Simulation summary

crystal, symmetry, case, theory, remark, work function [eV]
SiTe (silicon monotelluride), P-3m1, "2D sheet, 4 layers", rVV10, doubtful, 4.03
NiVSi, Pnma, "(100) slab, 5.9 Å film", DFT-HSE06, -, 4.10
Al8Ir2W, Immm, "(001) slab, 11.0 Å film", TM, -, 4.75
NiPdTaTe3, P2_1/m, "2D sheet, 1 layer", HSE06+D3(BJ), -, 4.79
MoNi2Al, P4/mmm, "(110) surface, 7.6 Å film", WC, -, 4.32
Al2Ta3C, P4_132, "(001) slab, 3.5 Å film", DFT-r2SCAN, doubtful, 3.97
Ga2AgPd8, C2/m, "(110) slab, 3.8 Å film", DFT-PBEsol, -, 4.97
Al4RhIr, C2/m, "(010) slab, 5.4 Å film", DFT-PBEsol, -, 4.76
GaAg2S3, Cc, "(010) slab, 17.9 Å film", DFT-PBEsol, -, 5.97
CaScSe2, P4/mmm, "(110) surface, 11.2 Å film", optPBE-vdW, -, 2.83
Co5Mn6Ge, Cmmm, "(010) slab, 12.1 Å film", DFT-r2SCAN, -, 4.33
AuSrP, I4_1md, "(100) slab, 8.5 Å film", rev-vdW-DF2, doubtful, 3.35